NiCuAl2 (Fm-3m), Zn substituting for Al, 1 in 16 by SOGGA -> electronic density of states near the Fermi level (within about 0.4 eV) 0.251 states/eV per atom
beta-Mn-type Mo$_3$Al$_2$C, $\mathrm{Na_{Mo}}$ defect, 1/12 substitution by HSEsol -> electronic density of states near the Fermi level (within about 0.4 eV) 0.357 states/eV per atom
Mo$_{12}$PtSi$_3$ (#47), $\mathrm{V_{Mo}}$[0] defect (site 5 of 5), supercell size: 32 atoms by DFT-r2SCAN -> electronic density of states near the Fermi level (within about 0.4 eV) 0.583 states/eV per atom
Hf4AuC2S (P-6m2) by DFT-r2SCAN -> electronic density of states near the Fermi level (within about 0.4 eV) 0.415 states/eV per atom
Ba$_6$RhPd (#12), $\mathrm{V_{Pd}}$[0] defect, supercell size: 32 atoms by r²SCAN+SOC -> electronic density of states near the Fermi level (within about 0.4 eV) 0.801 states/eV per atom
Sn$_2$CdS$_3$ (#139) by DFT-PBEsol -> electronic density of states near the Fermi level (within about 0.4 eV) 0.101 states/eV per atom
ordered Hf$_{0.5}$Ti$_{0.5}$IrCoZn (#115), $\mathrm{V_{Co}}$[0] defect, supercell size: 32 atoms by DFT-PBEsol -> electronic density of states near the Fermi level (within about 0.4 eV) 0.455 states/eV per atom
MgHf$_2$In (#123) by DFT-PBEsol -> electronic density of states near the Fermi level (within about 0.4 eV) 0.814 states/eV per atom
BaZn$_3$Ga (#107) by DFT (LDA) -> electronic density of states near the Fermi level (within about 0.4 eV) 0.551 states/eV per atom
Na$_6$CdGe$_2$ (#12) by r²SCAN+SOC -> electronic density of states near the Fermi level (within about 0.4 eV) 0.125 states/eV per atom
RuCu$_4$Al$_5$ (#8), $\mathrm{Cu_{Al}}$[0] defect (next to 5 Cu and 1 Ru), supercell size: 30 atoms by DFT-r2SCAN -> electronic density of states near the Fermi level (within about 0.4 eV) 0.328 states/eV per atom
Ta$_2$NbMoC$_3$ (#160), $\mathrm{Zr_{Ta}}$ defect (3-fold site), 1/8 substitution by DFT-r2SCAN -> electronic density of states near the Fermi level (within about 0.4 eV) 0.388 states/eV per atom
Ti5Se4 (I4/m) by DFT (LDA) -> electronic density of states near the Fermi level (within about 0.4 eV) 0.799 states/eV per atom
Ga$_5$NAs$_4$ (#44), $\mathrm{V_{Ga}}$[0] defect (next to 2 N), supercell size: 30 atoms by HSE12s -> electronic density of states near the Fermi level (within about 0.4 eV) 0.200 states/eV per atom
SrPdSn$_3$ (#107) by r²SCAN+SOC -> electronic density of states near the Fermi level (within about 0.4 eV) 0.301 states/eV per atom
terbium hexaboride (#221), $\mathrm{La_{Tb}}$ defect, 1/4 substitution by HISS (remark: doubtful: the cells may be in different spin or electronic states, so their differences needn't come from the stated change) -> electronic density of states near the Fermi level (within about 0.4 eV) 0.293 states/eV per atom, spin polarization near the Fermi level -80.76 %, total spin moment per cell 15.92 Bohr magnetons, maximum spin magnetic moment on a single atom 5.341 Bohr magnetons
CdMo$_{11}$Ir$_4$ (#1), middle dopant pair by HSEsol -> electronic density of states near the Fermi level (within about 0.4 eV) 0.715 states/eV per atom
Ga2SbS4 (I4/m), Ge substituting for Sb, 1 in 4 by mTASK (remark: doubtful: the average over energy may be far from the value at the Fermi level itself, and can even change the other way) -> electronic density of states near the Fermi level (within about 0.4 eV) 0.288 states/eV per atom
AuCu (#166), $\mathrm{Pt_{Au}}$ defect, 1/16 substitution by DFT-r2SCAN -> electronic density of states near the Fermi level (within about 0.4 eV) 0.293 states/eV per atom
Mg$_4$RhPd$_2$Ag (#166), $\mathrm{Mg_{Ag}}$[0] defect, supercell size: 32 atoms by DFT-HSE06 -> electronic density of states near the Fermi level (within about 0.4 eV) 0.335 states/eV per atom
LaAuGa$_2$Al$_4$ (#123) by DFT-PBEsol -> electronic density of states near the Fermi level (within about 0.4 eV) 0.260 states/eV per atom, Hill shear modulus 42.27 GPa, aggregate Young's modulus Y (VRH) 109.6 GPa, c$_{11}$ 122.1 GPa, c$_{12}$ 69.24 GPa, c$_{13}$ 71.06 GPa
Ru$_3$Rh$_2$CoAl$_6$ (#12), $\mathrm{Ag_{Ru}}$ defect (site 1 of 2), 1/6 substitution by r²SCAN+SOC -> electronic density of states near the Fermi level (within about 0.4 eV) 0.228 states/eV per atom
Ti$_2$Co (#227), $\mathrm{Mg_{Ti}}$ defect (6-fold site), 1/16 substitution by vdW-DF2 -> electronic density of states near the Fermi level (within about 0.4 eV) 1.290 states/eV per atom
Ti$_3$Se$_4$ (#176), $\mathrm{W_{Ti}}$ defect, 1/12 substitution by v2-sregTM (remark: doubtful: the average over energy may be far from the value at the Fermi level itself, and can even change the other way) -> electronic density of states near the Fermi level (within about 0.4 eV) 0.615 states/eV per atom